Simulation summary

* La$_3$Al$_2$Sn$_2$ in #71: r2SCAN (remark: metallic, and in good metals electrons carry most of the heat) B/G 1.53, compressional wave velocity 4.43 km s⁻¹, speed of sound (transverse waves) 2.62 km s⁻¹, average sound velocity 2.90 km s⁻¹, θ$_{Debye}$ 280 K, minimum lattice contribution to the thermal conductivity 0.57 W m⁻¹ K⁻¹
* LaMn$_3$Ti$_4$O$_{12}$ in #204: r2SCAN+U CIE 1976 lightness 50, a* -1, CIELAB yellow-blue coordinate b* 3, C* value in CIELAB color space 3
* Ga$_2$Hf$_5$N$_3$ in #166: r2SCAN reflectance dip wavelength 690 nm, reflectivity at the dip 54 %
* AgInGeSe$_4$ in #82: r2SCAN+rVV10 Ge–Se nearest-neighbor distance 2.37 angstrom, In–Se nearest-neighbor distance 2.60 angstrom, Ag–Se nearest-neighbor distance 2.63 angstrom
* La$_4$AuGeN in #63: r2SCAN average volume per atom 28 Å³ per atom
* Ti$_2$GaSi in #11: r2SCAN resistivity–mean free path product along the worst axis 29.0 ×10⁻¹⁶ Ω m²
* Sr$_8$Pd$_2$Ga in #8: r2SCAN average volume per atom 40 Å³ per atom
* Ti$_4$Mn$_3$Ir in #47: r2SCAN per-atom electron population of the occupied Ti(3d) states 2.9, barycentre of the filled part of the Ti 3d band referenced to the Fermi energy -1.98 eV, per-atom electron population of the occupied Mn(3d) states 6.0, barycentre of the filled part of the Mn 3d band referenced to the Fermi energy -1.67 eV, per-atom electron population of the occupied Ir(5d) states 7.9, barycentre of the filled part of the Ir 5d band referenced to the Fermi energy -3.80 eV
* Hf$_2$PtGe$_2$ in #12: r2SCAN optical absorption per unit volume of a small spherical particle in water between 400 and 700 nm 11 μm²/μm³, optical absorption per unit volume of a small spherical particle in water between 700 and 1350 nm 4.5 μm²/μm³
* CaEu(CN2)Cl2 in Cm: r2SCAN E$_{form}$ -1.8 eV per atom
* CaSeF$_6$ in #148: r2SCAN computed smallest valence-to-conduction band separation at the same k-point 5.00 eV
* Mg$_3$GaSn$_2$ in #15: r2SCAN DOS at the Fermi level 0.37 per eV per atom
* La$_7$Al in #225: r2SCAN average volume per atom 33 Å³ per atom
* Nb$_2$Mn$_3$Pt in #194: r2SCAN E$_{form}$ -0.3 eV per atom
* Ca$_2$NiAs$_2$ in #12: r2SCAN resistivity–mean free path product along the worst axis 123 ×10⁻¹⁶ Ω m²
* Hf$_3$Zr$_3$In$_2$ in #47: r2SCAN Drude plasma frequency 3.40 eV, rms electron group velocity at E$_F$ 3.63 ×10⁵ m/s, λ × ρ$_0$ 16.1 ×10⁻¹⁶ Ω m², ω$_p$,min 3.24 eV, maximum plasma frequency 3.57 eV, product of bulk resistivity and mean free path (ρ$_{0λ}$) along the optimal axis 15.0 ×10⁻¹⁶ Ω m²